Simulation summary

| Formula | System | Method | Remark | Shortest bond length Hf-O [Å] | Longest bond length Hf-O [Å] | Bond length Hf-N (to the adsorbate) [Å] |
|---|---|---|---|---|---|---|
| amorphous HfO2 with 6.7 OH per nm² | surface Hf atom (bonded to 6 O, and to N of the adsorbate; 3.0 Å below the adsorbate-free surface's top heavy atom) beside reacted Sn(NMe2)4 (turned into C8H25N4Sn (with H from the slab, on Hf and O)), coverage 0.84 per nm² | r2SCAN+rVV10 | one small patch, and a learned potential made the glass; other products may be lower | 2.05 | 2.22 | 2.44 |